First-principles data

## Zr2CN (space group P4/mmm), (110) surface, 6.9 Å film
GGA-PBEsol results
mean distance to the nearest neighbour: 2.247 Å
distance between the film's outermost nuclei: 4.695 Å
shortest distance between two atoms: 2.178 Å

## B2CSe (space group R3m, rhombohedral), freestanding sheet, 4-layer stack
rev-vdW-DF2 results
remark: doubtful
ionization potential: 3.9 eV

## CuAu-type NaBi
PET-OMat-S (machine-learned potential) results
formation energy: -0.3 eV/atom
experimental value: formation enthalpy -15.6 kcal/mol (298 K)

## Zn6As3BrCl2 (space group P31m, trigonal)
PET-MAD-S 1.6 (machine-learned potential) results
volume: 25 Å³/atom